Crystal & System & Theory & Remark & Result \\
\hline
threefold-coordinated Ge atom bonded to three Si atoms near the interface of strain-relaxed Si$_{0.75}$Ge$_{0.25}$(001) with SiO$_2$ & 0.5 Å into the Si0.75Ge0.25 from interface 2, total charge 0, reaction: Ge-H → bare Ge + H in a nearby bond & HSE06 & one path at one site in one model; more than one step, with one saddle converged; the products have a lower arrangement; this method missed its lab check & backward barrier 0.30 eV \\
(2×1) Si$_{0.5}$Ge$_{0.5}$(100) with one hydrogen atom chemisorbed on each atom of the surface dimers & etch step (*Ge)2(*GeH)SiF + HF(g) + H2O(g) → (*Ge)(*GeH)SiF2 + *GeH + H2O(g) (HF breaking the Si-Ge back bond, with H2O as the proton's relay), at the Si that starts bonded to F at 1.61, Ge at 2.38, Ge at 2.39 and Ge at 2.45 Å, whose 2.39 Å bond breaks, 1.22 nm² cell & rev-vdW-DF2//r2SCAN+rVV10 & r2SCAN+rVV10 missed its lab check on barriers; a higher saddle may lie on the way; one random arrangement of the alloy; the saddle covers only a later part of the step; the saddle covers only part of the step & transition-state energy relative to the adsorbed products 1.14 eV \\
hydroxylated MgO(111), with 13.1 bridging OH per nm² & reaction O-H* + MoO2Cl2 → O-MoO2Cl* + HCl (first ligand exchange), 0.91 nm² cell & RPBE//r2SCAN+rVV10 & r2SCAN+rVV10 missed its lab check on barriers & activation energy of the reverse step, largest rise from a minimum to a saddle 0.79 eV \\
Ge DB (Ge_2Si back-bonded) near SiO$_2$/relaxed Si$_{0.25}$Ge$_{0.75}$(001) & 0.5 Å into the Si0.25Ge0.75 from interface 2, total charge 0, reaction: Ge-H → H in one of that atom's back bonds & RPBE & one path at one site in one model; the products have a lower arrangement; the same calculation in HSE06 missed its lab check & backward barrier 0.09 eV; energy of reaction (final minus initial state) 1.15 eV \\
otherwise bare GaN(10$\bar{1}$0) & reaction SiH4(g) + NH2* → NH(SiH3)* + H2(g) (exchange with a surface group; the molecule's Si atom gives one of its own H atoms to the leaving group, and takes the surface's) at a surface Ga atom, a neighbouring N bears H, 1.32 nm² cell & RPBE//r2SCAN+rVV10 & not checked against measurements; a higher saddle may lie on the way; other bonds change too; the reference surface relaxed to a lower form; the saddle covers only a later part of the step; the saddle covers only part of the step; the surface rearranged as it relaxed & barrier for the back reaction of the adsorbed products 1.76 eV \\
α-cristobalite SiO2(101) with 4.9 single silanols per nm² & reaction La-O-H* + SiH(NMe2)3 → La-O-SiH(NMe2)2* + HNMe2 (next cycle's ligand exchange; following O-H* + LaCp3 → O-La(C5H5)2* + CpH and then O-La(C5H5)2* + H2O → O-La(C5H5)(OH)* + CpH and then O-La(C5H5)(OH)* + H2O → O-La(OH)2* + CpH; the grafted La is bonded to two O and two OH of the surface), 1.63 nm² cell & HSE06-D3(BJ)//r2SCAN+rVV10 & r2SCAN+rVV10 missed its lab check on barriers; a higher saddle may lie on the way; the by-product is still bonded; the reference surface relaxed to a lower form; the starting fragment isn't quite the equation's & transition-state energy relative to the adsorbed products 0.69 eV; maximum rise in energy from any state to a later one on the full reaction and desorption profile 0.59 eV \\
slab of Ge(100)-(2×1) with one OH and one H bonded to every dimer, OH lining one side of the row and H the other & etch step (*Ge)2(*GeH)Ge(OH) + HBr(g) → (*Ge)2(*GeH)GeBr + H2O(g) (HBr replacing OH), at the Ge that starts bonded to O at 1.80, Ge at 2.44, Ge at 2.45 and Ge at 2.52 Å, whose 1.80 Å bond breaks, 1.28 nm² cell & HSE06-D3(BJ)//r2SCAN+rVV10 with a ωB97M-V cluster correction & r2SCAN+rVV10 missed its lab check on barriers; a higher saddle may lie on the way; the saddle covers only a later part of the step; the saddle covers only part of the step & transition-state energy relative to the adsorbed products 0.74 eV \\
threefold-coordinated Ge atom with one dangling bond and three Ge neighbours, near the interface between SiO$_2$ and Ge(001) & 1.1 Å into the Ge from interface 2, total charge 0, reaction: Ge-H → bare Ge + H in a nearby bond & r2SCAN & one path at one site in one model; the products have a lower arrangement; not checked against measurements & backward barrier 0.58 eV; energy of reaction (final minus initial state) 1.33 eV \\
Mo(110) with 3.6 O per nm² on its terrace & etch step *MoO2 + *O → MoO3(g) (the Mo is an adatom, and takes O from the terrace), 1.12 nm² cell & RPBE//r2SCAN+rVV10 & not checked against measurements; a lower path may exist; its electronic state is in doubt & E$_{TS}$ − E$_{products}$(ads) 0.31 eV \\
clean β-Si$_3$N$_4$(0001) & reaction HfCl4 → HfCl3* + Cl* (dissociative adsorption), 1.50 nm² cell & RPBE//r2SCAN+rVV10 & r2SCAN+rVV10 missed its lab check on barriers; a higher saddle may lie on the way; other bonds change too; the saddle covers only a later part of the step; the saddle covers only part of the step & reverse activation barrier E$_a$(rev) 2.14 eV \\
SiO$_2$/Si$_{0.5}$Ge$_{0.5}$(001) interface with the Si$_{0.5}$Ge$_{0.5}$ strained to Si & Si dangling bond (backed by two Si and one Ge, a model of the Pb1 centre) near the interface, 1.0 Å into the Si0.5Ge0.5 from interface 1, total charge 0, reaction: Si-H → H in one of that atom's back bonds & RPBE & one path at one site in one model; the end is hardly a minimum; the same calculation in HSE06 missed its lab check & backward barrier 0.01 eV; energy of reaction (final minus initial state) 1.76 eV \\
clean bixbyite-type In$_2$O$_3$(111) & etch step ClF3(g) → ClF2 (on 1 In and 1 O) + F (on 2 In) (ClF3 breaking its Cl-F bond), 1.78 nm² cell & RPBE//r2SCAN+rVV10 & not checked against measurements; a lower path may exist & backward barrier 2.31 eV \\
O vacancy near the interface of a-SiO$_2$ on ML MoS$_2$ & 8.0 Å into the amorphous SiO2 from interface 1, total charge +1, reaction: Si-H-Si → Si-Si + H on a nearby anion & HSE06+D3(BJ) & one path at one site in one model; may include a change elsewhere in the stack; the products have a lower arrangement; not checked against measurements & backward barrier 1.68 eV; energy of reaction (final minus initial state) 0.74 eV \\
As_2O≡Ga• near Al$_2$O$_3$ on cation-terminated In$_{0.5}$Ga$_{0.5}$As(001) & 0.5 Å into the In0.5Ga0.5As from interface 2, the lower cation-terminated (001) face of In0.5Ga0.5As against Al2O3, total charge 0, reaction: Ga-F + H2O → Ga-OH + HF & r2SCAN & one path at one site in one model; an end point may not be fully relaxed; more than one step, with one saddle converged; the path dips below its end; not checked against measurements & backward barrier 0.61 eV \\
LiF(100) & ligand transfer F* + SiCl4 → Cl* + SiFCl3, which hands Cl to a top Li atom (originally bonded to 5 F), 1.18 nm² cell & RPBE//r2SCAN+rVV10 & r2SCAN+rVV10 missed its lab check on barriers; a higher saddle may lie on the way; a lower path may exist; the saddle covers only a later part of the step; the saddle covers only part of the step & E$_{TS}$ − E$_{products}$(ads) 1.17 eV \\
hydroxylated h-La$_2$O$_3$(0001) with 10.0 OH/nm² & reaction O-AlMeCl* + H2O → O-AlCl(OH)* + CH4 (co-reactant's ligand exchange; following O-H* + AlMe2Cl → O-AlMeCl* + CH4; the grafted Al is bonded to one O and one OH of the surface), 1.20 nm² cell & r2SCAN+rVV10 & this method missed its lab check on barriers; a higher saddle may lie on the way; the barrier may be largely the molecule's release from another site; the saddle covers only a later part of the step; the saddle covers only part of the step & barrier for the back reaction of the adsorbed products 2.03 eV \\
an O vacancy near the interface of SiO2 on the polar faces of 4H-SiC & 3.1 Å into the amorphous SiO2 from interface 1, the Si face, (0001), of 4H-SiC against SiO2, total charge 0, reaction: Si-Si + NH3 → Si-NH2 + H-Si & RPBE & one path at one site in one model; the bonds that change differ from those named; an end point may not be fully relaxed; the products have a lower arrangement; not checked against measurements & backward barrier 1.99 eV \\
AlN(10-10), with one NH2 on each top Al and one H on each top N & etch step *Al + *NH2 + HCl(g) + H2O(g) → *Al-Cl + H2O(g) + NH3(g) (HCl turning NH2 into NH3, with H2O as the proton's relay), 0.93 nm² cell & HSE06-D3(BJ)//r2SCAN+rVV10 & not checked against measurements; a higher saddle may lie on the way; the saddle covers only a later part of the step; the saddle covers only part of the step & transition-state energy relative to the adsorbed products 0.82 eV \\
bare wurtzite ZnO(10-10) & reaction H2 → H* + H* (dissociative adsorption), 1.34 nm² cell & r2SCAN+rVV10 & this method missed its lab check on barriers; a product with both H on O may be much lower & reverse activation barrier E$_a$,r 0.37 eV \\
V_O near the a-SiO$_2$/β-Ga$_2$O$_3$($\bar{2}$01) interface & 1.7 Å into the β-Ga2O3 from interface 1, total charge +2, reaction: H in the O vacancy + H on a nearby anion → the vacancy + H2 & r2SCAN & one path at one site in one model; not checked against measurements & backward barrier 0.63 eV \\
a regular Zr-O bond near the interface of amorphous ZrO2 on amorphous Al2O3 & 1.3 Å into the amorphous ZrO2 from interface 1, total charge 0, reaction: Zr-O + H2 → Zr-H + H-O & HISS & one path at one site in one model; an end point may not be fully relaxed; more than one step, with one saddle converged; the path dips below its end; not checked against measurements & backward barrier 0.96 eV \\
a-Si$_2$N$_2$O with coverages of 1.7 nm⁻² for NH$_2$, 3.4 nm⁻² for OH and 3.4 nm⁻² for NH & etch step (*N)(*O)2Si(NH2) + HF(g) + HF(g) → (*N)(*O)2SiF + HF(g) + NH3(g) (HF replacing NH2, with a second HF as the proton's relay), at the Si that starts bonded to O at 1.63, O at 1.64, N at 1.71 and N at 1.72 Å, whose 1.71 Å bond breaks, 1.18 nm² cell & r2SCAN+rVV10 & this method missed its lab check on barriers; a higher saddle may lie on the way; its edge-sharing tetrahedra may be unusually reactive; one patch of a glass that a learned potential made; one site of one small amorphous model; the saddle covers only a later part of the step; the saddle covers only part of the step; the surface is metastable, as it has a lower form & transition-state energy relative to the adsorbed products 0.64 eV \\
O vacancy near the amorphous Al$_2$O$_3$/amorphous SiO$_2$ interface & 0.9 Å into the amorphous SiO2 from interface 1, total charge 0, reaction: Si-Si + a free H atom → Si• + H-Si, or a bridge of H & r2SCAN+rVV10 & one path at one site in one model; not checked against measurements & backward barrier 0.38 eV \\
model 2 of the a-HfO$_2$/a-SiO$_2$ interface with a nearby oxygen vacancy & 2.6 Å into the amorphous HfO2 from interface 1, total charge 0, reaction: the O vacancy + H2 → 2 H on its cations & RPBE & one path at one site in one model; the products have a lower arrangement; not checked against measurements & backward barrier 2.35 eV; energy of reaction (final minus initial state) -1.79 eV \\